Sr3SiH2 (space group No. 63) by PET-OMat-S (machine-learned potential) (remark: without LO-TO splitting) => highest zone-center phonon frequency 1026 cm⁻¹
W9Cu (space group Cmmm) by PET-OMat-S (machine-learned potential) (remark: without LO-TO splitting) => highest zone-center phonon frequency 220 cm⁻¹
C5H10N2NiO8 (space group No. 2), at 2 GPa by r2SCAN+rVV10 (remark: without LO-TO splitting) => highest zone-center phonon frequency 3574 cm⁻¹
ordered SnPbSe0.5Te1.5 (space group No. 12) by PET-MAD-S 1.6 (machine-learned potential) (remark: without LO-TO splitting) => highest zone-center phonon frequency 114 cm⁻¹
AgInSn (space group No. 216) by DFT (LDA) (remark: without LO-TO splitting) => highest zone-center phonon frequency 141 cm⁻¹
YAlO2S (space group No. 99) by SevenNet-l3i5 (machine-learned potential) (remark: without LO-TO splitting) => highest zone-center phonon frequency 605 cm⁻¹
Ba2Mo2PO5 (space group No. 123) by DFT-HSE06 (remark: without LO-TO splitting) => highest zone-center phonon frequency 491 cm⁻¹
Sr2RuCoO6 (space group No. 12) by SevenNet-0 (machine-learned potential) (remark: without LO-TO splitting) => highest zone-center phonon frequency 580 cm⁻¹
Ba3BiAs4 (space group No. 71) by optB88-vdW (remark: without LO-TO splitting) => highest zone-center phonon frequency 216 cm⁻¹
ZrFeS2 (space group No. 51) by SevenNet-l3i5 (machine-learned potential) (remark: not the ground state; without LO-TO splitting) => highest zone-center phonon frequency 316 cm⁻¹
Y8Ni (space group No. 189) by SevenNet-l3i5 (machine-learned potential) (remark: without LO-TO splitting) => highest zone-center phonon frequency 136 cm⁻¹
CsTlCu2Cl4 (space group I222) by PET-MAD-S 1.6+D3(BJ) (machine-learned potential) (remark: without LO-TO splitting) => highest zone-center phonon frequency 391 cm⁻¹
MgCoGa (space group P4/nmm) by DFT-HSE06 (remark: without LO-TO splitting) => highest zone-center phonon frequency 306 cm⁻¹
ScAgGe2 (space group No. 129) by DFT-HSE06 (remark: without LO-TO splitting) => highest zone-center phonon frequency 234 cm⁻¹
KHf2Cl6 (space group No. 162) by PET-OMat-S (machine-learned potential) (remark: without LO-TO splitting) => highest zone-center phonon frequency 281 cm⁻¹
IrAsTe (space group No. 29) by DFT-PBEsol (remark: without LO-TO splitting) => highest zone-center phonon frequency 258 cm⁻¹
MnRh2Ni6 (space group No. 12) by SevenNet-0 (machine-learned potential) (remark: without LO-TO splitting) => highest zone-center phonon frequency 268 cm⁻¹
VMoCr2C2 (space group No. 6) by DFT-PBEsol (remark: without LO-TO splitting) => highest zone-center phonon frequency 762 cm⁻¹
ZrAg5 (space group No. 123) by EAM (force field) (remark: without LO-TO splitting) => highest zone-center phonon frequency 191 cm⁻¹
As2S2Se (space group No. 71) by DFT (LDA) (remark: without LO-TO splitting) => highest zone-center phonon frequency 264 cm⁻¹
MgSn3S2Se2 (space group No. 166) by SevenNet-l3i5 (machine-learned potential) (remark: without LO-TO splitting) => highest zone-center phonon frequency 222 cm⁻¹
RhCo2Ni2Al5 (space group P4/mmm) by DFT-HSE06 (remark: without LO-TO splitting) => highest zone-center phonon frequency 435 cm⁻¹
PtCuNi (space group No. 156) by SevenNet-0 (machine-learned potential) (remark: without LO-TO splitting) => highest zone-center phonon frequency 283 cm⁻¹
SrCdCr2O8 (space group No. 119) by CAM-B3LYP+SOC (remark: without LO-TO splitting) => highest zone-center phonon frequency 997 cm⁻¹